{"formula": "titanium aluminum nitride (Ti2AlN)", "sg": "P6_3/mmc, no. 194", "case": "Sn_i diffusion", "xc": "PBEsol on r2SCAN geometries", "remark": "not checked against measurements", "migration energy in the (001) plane [eV]": 1.20, "E_m (3D), upper bound [eV]": 12.70, "solution energy at the highest saddle point, relative to bulk Sn [eV]": 3.40}
{"formula": "diffusion of the pair of substitutional Al and a vacancy on Si sites along the (103)[010] symmetric tilt grain boundary in C11b WSi2", "xc": "r²SCAN", "remark": "not checked against measurements", "energy barrier to migration along [010] [eV]": 1.72, "energy barrier to migration along [-301] [eV]": 2.57, "lowest-direction migration energy relative to bulk [eV]": 1.06, "migration barrier in the easiest direction minus the bulk's, plus the segregation energy [eV]": -0.45}
{"formula": "Cu-Al compound CuAl2", "sg": "I4/mcm, no. 140", "case": "vacancy-mediated migration of platinum, starting from Pt_Al + V_Al, lowest-energy pair with Pt moved to the Cu site", "xc": "PBEsol on r2SCAN geometries", "remark": "not checked against measurements; activation energies built on it missed their lab check", "activation energy for migration in the [001] direction [eV]": 0.88, "E_m (3D), upper bound [eV]": 1.08, "highest transition-state energy among the impurity hops, referenced to the ground-state impurity–vacancy complex [eV]": 0.88}
{"formula": "Ta", "sg": "Im-3m, no. 229", "case": "vacancy-mediated migration of rhodium, substitutional on the Ta site, paired with V_Ta", "xc": "PBEsol on r2SCAN geometries", "remark": "not checked against measurements", "E_m (3D) [eV]": 1.73, "highest transition-state energy among the impurity hops, referenced to the ground-state impurity–vacancy complex [eV]": 1.73, "solute–vacancy binding enthalpy at 0 K (positive when the pair is bound) [eV]": 0.30}
{"formula": "diffusion of the pair of substitutional Ti and a vacancy on Rh sites along the Σ5 (310)[001] symmetric tilt grain boundary in CsCl-type RhAl", "xc": "RPBE", "remark": "not checked against measurements; a path might leave an antisite behind; may depend on the cell's width", "energy barrier to migration along [1-30] [eV]": 4.19}
{"formula": "zinc-blende GaSb", "sg": "F-43m", "case": "Cl migration by the interstitial mechanism, path: the lowest for long-range travel, charge -1", "xc": "r²SCAN", "remark": "not checked against measurements", "migration energy barrier [eV]": 0.98}
{"formula": "diffusion of the pair of substitutional Cl and a vacancy on Si sites in bulk fluorite NiSi2", "xc": "r²SCAN", "remark": "not checked against measurements", "activation energy for migration [eV]": 1.80}
{"formula": "nickel silicide (Ni2Si)", "sg": "Pnma, no. 62", "case": "vacancy-mediated migration of potassium, at a Ni lattice site with a paired Ni vacancy, cell axes ordered b < a < c", "xc": "optB86b-vdW on r2SCAN geometries", "remark": "not checked against measurements; an upper bound; activation energies built on it missed their lab check", "activation energy for migration in the [010] direction [eV]": 1.66, "E_m (3D), upper bound [eV]": 1.67, "highest transition-state energy among the impurity hops, referenced to the ground-state impurity–vacancy complex [eV]": 1.67}
{"formula": "rutile SnO2", "case": "Co_i diffusion, path: the lowest for long-range travel along one line, charge +3", "xc": "r²SCAN", "remark": "a change of spin could lower the barrier; not checked against measurements", "migration energy barrier [eV]": 1.01, "ΔV_m (> 0 if the migration barrier rises under compression) [Å3]": 4.0}
{"formula": "TiAlN2", "sg": "I41/amd", "case": "Cd migration by the interstitial mechanism, an ordered alloy", "xc": "r²SCAN", "remark": "not checked against measurements; a lower, disordered structure isn't counted", "activation energy for migration in the [100] direction [eV]": 2.00, "E_m (3D) [eV]": 2.59, "solution energy at the highest saddle point, relative to bulk Cd [eV]": 14.49}
{"formula": "tungsten carbide (WC)", "sg": "P-6m2, no. 187", "case": "Pd_i diffusion", "xc": "RPBE on r2SCAN geometries", "remark": "not checked against measurements", "migration energy in the (001) plane [eV]": 1.62, "E_m (3D), upper bound [eV]": 3.60, "solution energy at the highest saddle point, relative to bulk Pd [eV]": 12.79}
{"formula": "diffusion of the interstitial H along the coincidence interface of tetragonal MoSi2(110) with β-Si3N4(0001)", "case": "near-coincidence 3:1 cell, rotated through 29.9°, Si3N4 layer under 3.1% and 2.8% in-plane strain", "xc": "r²SCAN", "remark": "this method missed its lab check; an idealized interface; some host atoms leave their sites in the lowest form", "energy barrier to migration along [-111] [eV]": 1.26, "in-plane migration barrier perpendicular to [-111] [eV]": 1.26, "lowest-direction migration energy relative to bulk [eV]": 0.90, "migration barrier in the easiest direction minus the bulk's, plus the segregation energy [eV]": -0.87}
{"formula": "hafnium nitride (HfN)", "sg": "Fm-3m, no. 225", "case": "vacancy-mediated migration of gallium, substitutional on the N site, paired with V_N", "xc": "PBEsol on r2SCAN geometries", "remark": "not checked against measurements; activation energies built on it missed their lab check", "E_m (3D) [eV]": 3.55, "highest transition-state energy among the impurity hops, referenced to the ground-state impurity–vacancy complex [eV]": 3.55}
{"formula": "W", "sg": "Pm-3n, no. 223", "case": "vacancy-mediated migration of titanium, substitutional on the W site, paired with V_W", "xc": "RPBE on r2SCAN geometries", "remark": "not checked against measurements", "activation energy for migration in the [100] direction [eV]": 2.85, "E_m (3D), upper bound [eV]": 3.13, "highest transition-state energy among the impurity hops, referenced to the ground-state impurity–vacancy complex [eV]": 0.73, "solute–vacancy binding enthalpy at 0 K (positive when the pair is bound) [eV]": -0.03}
{"formula": "monoclinic ZrO2", "sg": "P2_1/c, no. 14", "case": "Ag_i diffusion, path: the lowest for long-range travel, charge +2", "xc": "HSE", "remark": "not checked against measurements", "migration energy barrier [eV]": 2.66}
{"formula": "Si2N2O", "sg": "Cmc2_1, no. 36", "case": "Au_i diffusion, path: the lowest for long-range travel along one line, charge +1", "xc": "r²SCAN", "remark": "not checked against measurements", "migration energy barrier [eV]": 0.55, "ΔV_m (> 0 if the migration barrier rises under compression) [Å3]": 5.5, "rate of change of the diffusion barrier with equibiaxial tensile strain in the (001) plane [meV/%]": -105, "strain coefficient of the migration energy under uniaxial tension along [100] [meV/%]": -10}